DFT results

VWIrCu intermetallic (space group Pmmm, #47) was studied in r2SCAN meta-GGA, where its density of states within about 0.2 eV of the Fermi level equals 0.564 states/eV per atom, its mean Fermi velocity equals 4.657 10⁵ m/s, its Drude plasma energy (mean over directions) equals 5.608 eV and its resistivity times mean free path, ρλ (mean over directions) equals 9.265 10⁻¹⁶ Ω m².
B2 AlPt (space group Pm3̄m, #221) was studied in r2SCAN meta-GGA, where its density of states within about 0.2 eV of the Fermi level equals 0.320 states/eV per atom.
Within DFT (PBEsol), Ba₂Ni₂SnSbGe₄ (space group Amm2, #38) (on the lattice of Ba2Pt2SnSbGe4) is found to have a density of states within about 0.2 eV of the Fermi level of 0.384 states/eV per atom.
MgMnPd₄Au₂N₂ (space group I4/mmm, #139) was studied in HSE06 hybrid DFT (remark: not the ground state), where its density of states within about 0.2 eV of the Fermi level equals 0.207 states/eV per atom, its spin polarisation near the Fermi level equals -7.75 % and its largest spin moment on one atom equals 3.586 μB.
Within DFT-LDA, TaW2Ti (space group C2/m) is found to have a density of states within about 0.2 eV of the Fermi level of 1.155 states/eV per atom and a mean Fermi velocity of 4.411 10⁵ m/s.
Within HSE06 hybrid DFT, the zirconium zinc germanide ZrZnGe₂ (space group P4/nmm, #129) (remark: doubtful) is found to have a density of states within about 0.2 eV of the Fermi level of 0.183 states/eV per atom.
Within r2SCAN meta-GGA, Si₃C (space group C2/m, #12) (-1.5% biaxial strain in the (001) plane) is found to have a density of states within about 0.2 eV of the Fermi level of 0.189 states/eV per atom.
Tb₂O₂S (space group P3̄m1, #164) was studied in HISS, where its density of states within about 0.2 eV of the Fermi level equals 1.539 states/eV per atom, its spin polarisation near the Fermi level equals -100 % and its largest spin moment on one atom equals 5.914 μB. Experiment gives it an ordered moment of 8.36 μB (for Tb, 1.5 K).
Ag₇Sn intermetallic (space group Fm3̄m, #225) was studied in r2SCAN meta-GGA, where its density of states within about 0.2 eV of the Fermi level equals 0.239 states/eV per atom.
Ag₂GeSSe₂ (space group Imm2, #44) was studied in r2SCAN meta-GGA, where its density of states within about 0.2 eV of the Fermi level equals 0.145 states/eV per atom.
Within HSEsol+SOC, ordered Mo₀.₄W₀.₆C (space group Amm2, #38) is found to have a density of states within about 0.2 eV of the Fermi level of 0.124 states/eV per atom.
Ti₂MoAl intermetallic (space group P4/mmm, #123) was studied in WC, where its density of states within about 0.2 eV of the Fermi level equals 0.660 states/eV per atom and its mean Fermi velocity equals 3.566 10⁵ m/s.
Sn3Si2 (space group Imm2) (+0.5% uniaxial strain along [010]) was studied in rMS-RPBEl, where its density of states within about 0.2 eV of the Fermi level equals 0.034 states/eV per atom.
Within HSE06 hybrid DFT, PdFe₈ intermetallic (space group I4/mmm, #139) is found to have a density of states within about 0.2 eV of the Fermi level of 0.444 states/eV per atom, a spin polarisation near the Fermi level of -41.98 % and a largest spin moment on one atom of 3.180 μB.
Within HSE06 hybrid DFT, Hf₄RhZn intermetallic (space group P4/mmm, #123) (+2% biaxial strain in the (001) plane) is found to have a density of states within about 0.2 eV of the Fermi level of 0.418 states/eV per atom, an energy relative to the unstrained cell of 8.077 meV/atom and a mean in-plane stress, positive in tension of 3.684 GPa.
Within HSE12s, Sc₃CoAl₃Sn₂ intermetallic (space group P6̄2m, #189) is found to have a density of states within about 0.2 eV of the Fermi level of 0.233 states/eV per atom.
NbNi₄Ga intermetallic (space group C2/m, #12) (-2% biaxial strain in the (010) plane) was studied in DFT (PBEsol), where its density of states within about 0.2 eV of the Fermi level equals 0.577 states/eV per atom, its energy relative to the unstrained cell equals 5.567 meV/atom and its mean in-plane stress, positive in tension equals -4.005 GPa.
Within DFT (PBEsol), Zr₂Co₂Ag intermetallic (space group Immm, #71) (-1.5% biaxial strain in the (001) plane) is found to have a density of states within about 0.2 eV of the Fermi level of 0.900 states/eV per atom, a largest spin moment on one atom of 0.000 μB, an energy relative to the unstrained cell of 5.039 meV/atom, a mean in-plane stress, positive in tension of -3.617 GPa and a spin polarisation near the Fermi level of -1.42 %.
Within DFT (PBEsol), Ga4N2AsSb (space group Pmm2) is found to have a density of states within about 0.2 eV of the Fermi level of 0.190 states/eV per atom.
the yttrium hafnium nitride YHf₂N₃ (space group P3̄m1, #164) was studied in r2SCAN+D3(BJ)-ATM, where its density of states within about 0.2 eV of the Fermi level equals 0.237 states/eV per atom.
Hf2S3Te (space group P3m1) was studied in r2SCAN+D3(BJ), where its density of states within about 0.2 eV of the Fermi level equals 0.199 states/eV per atom.
ordered Mg₀.₅Cd₀.₅Sc (space group Fm3̄m, #225) (on the lattice of MgSc2In) was studied in BLYP, where its density of states within about 0.2 eV of the Fermi level equals 1.201 states/eV per atom and its mean Fermi velocity equals 2.185 10⁵ m/s.
IrRh7 (space group Fm-3m) was studied in HISS, where its density of states within about 0.2 eV of the Fermi level equals 0.756 states/eV per atom.
ZrTaGe₂Si₂ (space group C2/m, #12) was studied in r2SCAN meta-GGA, where its density of states within about 0.2 eV of the Fermi level equals 0.417 states/eV per atom, its Drude plasma energy (mean over directions) equals 5.204 eV and its resistivity times mean free path, ρλ (mean over directions) equals 12.56 10⁻¹⁶ Ω m².